First-principles data

Formula  System  Method  Shortest Sn-N distance to the leaving ligand in the reactant [Å]  Maximum Sn-N distance to the leaving ligand in the reactant [Å]  Total Mayer-Wiberg bond order to the leaving ligand  Atoms-in-molecules (AIM) charge on the leaving ligand in the reactant [e]  De to unrelaxed fragments [kJ mol⁻¹]
gas-phase reaction Sn(iPr-amd)2 → Sn(iPr-amd) + iPr-amd  iPr-amd: N,N'-diisopropylacetamidinato  PBE0-D3(BJ)  2.196  2.402  0.94  -0.61  351
the gas-phase reaction Sn(guan)2 → Sn(guan) + guan  guan: N,N'-diisopropyl-2-dimethylamidoguanidinato  PBE0-D3(BJ)  2.207  2.383  0.95  -0.60  375